Computed values

r²SCAN predicts that the Si-terminated fluorite CoSi2(111) / about 10 Å of melt-quenched TaN / Si-terminated fluorite CoSi2(111) junction (lowest-energy sample out of 3 small ones, listed bottom-up, close-packed directions aligned, the two leads aligned) (remark: a learned potential made the glass) has a net charge per unit area of the bottom CoSi₂ from Bader analysis of 1.6 e/nm², a net Bader charge per unit area of the TaN of 1.7 e/nm² and a net areal Bader charge of the upper CoSi₂ layer of -3.3 e/nm².
r²SCAN+rVV10 gives the Si-terminated fluorite CoSi2(111) / one sheet of graphene / Si-terminated fluorite CoSi2(111) junction (listed from the bottom up, matched at 3:7:3 surface cells, each crystal's close-packed rows turned from the last one's by 11° then 11°, the two leads aligned, taking the sheet's zigzag rows) (remark: an idealized interface) a net charge per unit area of the bottom CoSi₂ from Bader analysis of 0.0 e/nm², a net Bader charge per area of the graphene of -0.1 e/nm² and a net areal Bader charge of the upper CoSi₂ layer of 0.0 e/nm².